First-principles data

* LaCu3Se3 (R-3, No. 148): r2SCAN calculated minimum direct band gap 1.46 eV
* Tl2CuPSe4 (I-4): r2SCAN + spin-orbit coupling r2SCAN+SOC band gap 0.87 eV
* IrCu2Zn (I-4m2, No. 119): r2SCAN ωp 5.49 eV, root-mean-square Fermi velocity 5.64 ×10⁵ m/s, ρλ 9.68 ×10⁻¹⁶ Ω m², minimum plasma frequency 5.40 eV, ωp,max 5.66 eV, resistivity × MFP along the best axis 9.06 ×10⁻¹⁶ Ω m²
* ScMgZnGa (F-43m): r2SCAN imaginary part of the interband dielectric function at 3 eV 22, imaginary part of the interband dielectric function at 5 eV 5.8